DFT results

PBEsol+D3 run on wurtzite ZnTe (P63mc), started as wurtzite finished: E − E(P63mc, form 1) = 1.50 meV atom⁻¹
HSE06 run on wurtzite ZnSe (P6_3mc), started as wurtzite (remark: doubtful: it includes the strain energy of another functional's geometry) finished: E − E(P63mc, form 1) = 2.85 meV atom⁻¹